Calculated properties

LDA run on ordered YTlS0.5Se1.5 (space group P3m1, #156) finished: calculated bandgap = 0.9 eV
r2SCANh run on Cs2NaInBr4 (space group P2/m, #10) finished: calculated bandgap = 3.6 eV
LDA run on rock-salt PbSe (space group Fm-3m), +4.5% shear strain between [110] and [001] finished: calculated bandgap = 0.0 eV; vs measured: unstrained PbSe (halite, Fm-3m): band gap 0.27 eV
HSE06 run on ordered Mg0.5Cd0.5Te0.25S0.75 (space group Cm, #8) finished: calculated bandgap = 1.8 eV